Task: estimate the PBE result for AlB2-type TiB2 (space group P6/mmm) (remark: without LO-TO splitting).
Answer: highest zone-center phonon frequency 884 cm-1

Q: What does PET-OMat-S (machine-learned potential) give for LiCaGa (space group P$\bar{6}$m2, #187) (on the lattice of LiCaSn) (remark: without LO-TO splitting)?
A: The highest zone-center phonon frequency is 292 cm-1.

Q: What does PBE give for a 2D slab of ordered Hf$_{0.5}$Ti$_{0.5}$Se$_3$ (remark: doubtful)?
A: The work function is 5.11 eV.

Q: What does r²SCAN give for BaPbZr2O6 (space group P4/mmm)?
A: The mean electron effective mass is 0.88 m_e.

Task: estimate the PBEsol0 result for tetragonal perovskite PTO.
Answer: calculated band gap 3.90 eV

Task: estimate the PBE result for ordered Zr$_{0.5}$Ti$_{0.5}$Si (space group P2$_1$/m, #11) (-3% biaxial strain in the (100) plane).
Answer: density of states within about 0.2 eV of the Fermi level 0.305 states/eV per atom

Q: What does r2SCAN+rVV10 give for SnGeO2 (space group P4/nmm) (+1.6% biaxial strain in the (001) plane)?
A: The energy relative to the unstrained cell is 4.988 meV/atom and the mean in-plane stress, positive in tension is 3.453 GPa.

Task: estimate the PBEsol result for ordered Sn$_{0.125}$Si$_{0.875}$C (space group P3m1, #156) (-1% uniaxial strain along [0001]).
Answer: lattice constant a 3.140 Å, lattice constant c 20.43 Å, density 3.917 g/cm³, mean distance to the nearest neighbour 1.885 Å, shortest distance from Si to its first shell of neighbours 1.838 Å and longest distance from Si to its first shell of neighbours 1.913 Å